Crystal & Space group & Theory & Ba 5d projected DOS at the Fermi level (states/eV per Ba atom) & Ag 4d projected DOS at the Fermi level (states/eV per Ag atom) & Zn 3d projected DOS at the Fermi level (states/eV per Zn atom) \\
\hline
Ba₂Ag₅Zn₅ intermetallic & Pmmm, orthorhombic & DFT-r2SCAN & 1.03 & 0.043 & 0.006 \\